Computed values

formula	space group	functional	volume [A^3/atom]
tetragonal PtCu2Al	No. 123	DFT (PBEsol)	13